Calculated properties

| Compound | Case | Functional | Remark | ¹⁷⁷Hf isotropic hyperfine parameter a_iso [MHz] | ¹⁷⁷Hf anisotropic hyperfine parameter b (A∥ = a + 2b) [MHz] |
|---|---|---|---|---|---|
| baddeleyite-type HfO2 | Cu(i)-Zr(Hf) associate, charge 0, spin 1/2, about C1 symmetry, nucleus: Hf with 7 O at 2.07 to 2.27 Å and 1 Cu at 2.72 Å, 3.39 Å from the atom with the most spin | r²SCAN on HSE06 geometries | hardly checked against measurements for such a metal; this charge is never the stable one; the isotropic part lacks core polarization | -11.2 | 2.39 |